Simulation summary

compound  symmetry  method  remark  computed energy gap [eV]
HfZn2Ge  P4/mmm  r2SCAN  -  0.00
Tb2GeCl2  P-3m1  HSE06  4f levels left out  0.39
Sc2TeSe2  Immm  HSE06+D3  -  1.08
ordered Hf0.875Ti0.125O2  P-1  HSE06  -  4.57